First-principles data

We ran B3LYP-D4/C-PCM on the second transition state in the aqueous cleavage of the Si-N bond of Si(OH)3-NHSiH3 (a cluster model of silicon nitride) by HF2⁻ (4 further explicit waters, etchant at 1 mol/L, associative path; at this point: H transfer) and found that its distance between the central Si and the leaving N is 1.813 Å and its imaginary frequency (absolute value) is 989 cm⁻¹.